Simulation summary

formula & case & functional & remark & result \\
\hline
BuNH2 adsorbed on bare β-Mo2N(001) & adsorbed without dissociation, 0.69/nm² & vdW-DF2 & the surface is metastable, as it has a lower form & shortest bond from adsorbate N to surface Mo 2.35 Å \\
NH2NH adsorbed on Mo(110) precovered with 2.9 (CH3)3CN per nm² & 1.75 nm² cell & rev-vdW-DF2 & - & shortest N–Mo bond length between adsorbate and surface 2.15 Å; N-H bond length of the adsorbed species 1.03 Å; d(N–N) in the adsorbate 1.45 Å \\